According to HSE06, NH4CuPO4·H2O [Pmn21] has a largest magnitude of the magnetisation integrated over one Cu-centred atomic sphere of 0.80 μ_B. According to HSE06, the tantalum molybdenum selenide Ta4MoSe10 [No. 8] has a largest magnitude of the magnetisation integrated over one Ta-centred atomic sphere of 0.46 μ_B. At the HSE06 level, Bi4Ir6O19 [I23] shows a largest magnitude of the magnetisation integrated over one Ir-centred atomic sphere of 0.66 μ_B and a largest magnitude of the magnetisation integrated over one O-centred atomic sphere of 0.12 μ_B. At the HSE06 level, the tin niobium fluoride SnNb2F11 [No. 72] shows a largest magnitude of the magnetisation integrated over one Nb-centred atomic sphere of 0.24 μ_B. At the HSE06 level, C6H14Cl2CuN6O4 [No. 14] shows a largest magnitude of the magnetisation integrated over one Cu-centred atomic sphere of 0.69 μ_B. At the HSE06 level, MgNb3O8 [Cm] shows a largest magnitude of the magnetisation integrated over one Nb-centred atomic sphere of 0.29 μ_B. According to HSE06, the lithium technetium nitride Li14Tc2N9 [No. 147] has a largest magnitude of the magnetisation integrated over one Tc-centred atomic sphere of 0.22 μ_B. According to HSE06, the thallium ytterbium selenide TlYbSe2 [No. 166] has a largest magnitude of the magnetisation integrated over one Yb-centred atomic sphere of 0.93 μ_B. At the HSE06 level, the radium iron chloride RaFeCl4 [No. 98] shows a largest magnitude of the magnetisation integrated over one Fe-centred atomic sphere of 3.51 μ_B. According to HSE06, BaCu2(PO4)2 [No. 2] has a largest magnitude of the magnetisation integrated over one Cu-centred atomic sphere of 0.78 μ_B. According to HSE06, the strontium titanium vanadium oxide Sr3TiVO7 [No. 107] has a largest magnitude of the magnetisation integrated over one V-centred atomic sphere of 0.76 μ_B. At the HSE06 level, CsCr(AsO4)2 [No. 12] shows a largest magnitude of the magnetisation integrated over one Cr-centred atomic sphere of 1.07 μ_B.